Computed values

* Ag1 Bi2 O6 Pt1 (R3), neutral boron interstitial defect (B_{i}), 30-atom cell: optB86b-vdW electronic density of states near the Fermi level (within about 0.4 eV) 0.043 states/eV per atom